Simulation summary

AuNiMn4N2 (P-6m2, #187) | r²SCAN (remark: doubtful) | elastic modulus C44: 93.65 GPa | Poisson's ratio νH in the Hill approximation: 0.199 | aggregate compressional wave velocity VP: 5.308 km/s | polycrystalline shear wave velocity: 3.253 km/s | θD from elastic constants: 475.3 K
LuFrSe2 (R-3m, #166) | PET-MAD-S 1.6+D3(BJ) (machine-learned potential) | elastic modulus C44: 17.31 GPa | Poisson's ratio νH in the Hill approximation: 0.249 | aggregate compressional wave velocity VP: 2.975 km/s | polycrystalline shear wave velocity: 1.720 km/s | θD from elastic constants: 179.2 K
Al5CuNi2 (R3m, #160) | EAM (force field) (remark: doubtful: it relaxed to a cell whose proportions differ from the given one's by over 8%) | elastic modulus C44: 31.81 GPa | Poisson's ratio νH in the Hill approximation: 0.326 | aggregate compressional wave velocity VP: 5.320 km/s | polycrystalline shear wave velocity: 2.702 km/s | θD from elastic constants: 367.6 K
Sc5RhAg4 (P4/mmm) | GGA-PBEsol | elastic modulus C44: 46.83 GPa | Poisson's ratio νH in the Hill approximation: 0.356 | aggregate compressional wave velocity VP: 4.629 km/s | polycrystalline shear wave velocity: 2.190 km/s | θD from elastic constants: 276.5 K
Ag6Ba2As5 (I4/mmm, #139) | SevenNet-l3i5 (machine-learned potential) | elastic modulus C44: 15.82 GPa | Poisson's ratio νH in the Hill approximation: 0.379 | aggregate compressional wave velocity VP: 3.376 km/s | polycrystalline shear wave velocity: 1.489 km/s | θD from elastic constants: 174.8 K
PbSrSe2 (P4/mmm, #123) | PET-MAD-S 1.6 (machine-learned potential) | elastic modulus C44: 18.20 GPa | Poisson's ratio νH in the Hill approximation: 0.258 | aggregate compressional wave velocity VP: 3.689 km/s | polycrystalline shear wave velocity: 2.106 km/s | θD from elastic constants: 223.9 K
Sr3BaS4 (P63/mmc, #194) | MACE-MPA-0 (machine-learned potential) | elastic modulus C44: 22.57 GPa | Γ-point frequency of the computational cell's topmost phonon branch: 271.0 1/cm | mixing energy relative to BaS and SrS in the P63/mmc structure: 26.39 meV atom⁻¹ | Poisson's ratio νH in the Hill approximation: 0.265 | aggregate compressional wave velocity VP: 4.591 km/s | polycrystalline shear wave velocity: 2.598 km/s
Cs3RbSc4S8 (R3m) | GGA-PBEsol | elastic modulus C44: 24.97 GPa | Γ-point frequency of the computational cell's topmost phonon branch: 321.1 1/cm | mixing energy relative to CsScS2 and RbScS2 in the R3m structure: 3.273 meV atom⁻¹ | Poisson's ratio νH in the Hill approximation: 0.259 | aggregate compressional wave velocity VP: 4.785 km/s | polycrystalline shear wave velocity: 2.727 km/s